| Crystal | Symmetry | Theory | Result |
|---|---|---|---|
| PdSnS3 | C2/m | r²SCAN+rVV10 | electron mass (along b) 0.32 m_e; electron mass (at 6° from the normal to the ab plane) 0.37 m_e; electron mass (at 6° from a) 1.4 m_e |
| Mg2Sn2As3P | C2 | r²SCAN+rVV10 | electron density of states mass 0.11 m_e; effective density of conduction states at 300 K 9.7e+17 per cm³; distance to the next conduction band 0.50 eV; hole mass 0.49 m_e; hole density of states mass 0.68 m_e; effective density of valence states at 300 K 1.4e+19 per cm³ |
| ScCo12B6 | R-3m | r2SCAN | plasma frequency 2.85 eV; rms Fermi velocity 2.07 ×10⁵ m/s; resistivity times mean free path 15.4 ×10⁻¹⁶ Ω m²; lowest plasma frequency 2.55 eV; highest plasma frequency 2.98 eV; resistivity times mean free path along best axis 15.2 ×10⁻¹⁶ Ω m² |
| Y3Pt4Si2 | C2/m | r2SCAN | electrons per atom (filled shells, Y 4d) 2.0; band centre from the Fermi level (filled shells, Y 4d) -2.98 eV; electrons per atom (filled shells, Pt 5d) 9.0; band centre from the Fermi level (filled shells, Pt 5d) -3.74 eV; electrons per atom (filled shells, Si 3p) 2.9; band centre from the Fermi level (filled shells, Si 3p) -3.74 eV |
| Mg2TaNi3Bi3 | Cc | r²SCAN shifted to the HSE06 gap | refractive index at long wavelengths 5.28; electronic permittivity 27.9; refractive index at 589 nm 4.33; birefringence at long wavelengths 0.106; birefringence at 589 nm 0.249; onset of direct absorption at 1 per μm 0.60 eV |
| tetragonal PdO | P4_2/mmc | r2SCAN | sunlight absorbed by an opaque piece 63 %; daylight through a 10 nm film 33 %; width of hyperbolic range 0.00 eV; mean interband ε2 from 800 to 2500 nm 1.8 |
| HgGa4Sb4Se | R3m | r²SCAN+rVV10 | mean Bader basin volume (Hg) 28.9 Å³; mean Bader basin volume (Ga) 20.2 Å³; mean Bader basin volume (Sb) 36.1 Å³; mean Bader basin volume (Se) 31.0 Å³ |
| 12R-Ba4CeMn3O12 | - | r²SCAN+U | electron density of states mass 40 m_e; effective density of conduction states at 300 K 6.4e+21 per cm³; distance to the next conduction band of its spin 0.00 eV; hole mass 2.6 m_e; hole density of states mass 2.3 m_e; effective density of valence states at 300 K 8.6e+19 per cm³ |
| Tl4CeU3S12 | Im-3m | r²SCAN+rVV10 | net moment 0.00 μB/atom |
| Bi2ThO4Se | P4/mmm | r2SCAN | energy of formation -2.19 eV/atom |
| Zr2FeGe | P21/m | r2SCAN | energy of formation -0.48 eV/atom |
| Nb2Mn3Pt | R-3m | r2SCAN | sizes of spin moments (with spin-orbit coupling, Mn) 3.22 μB |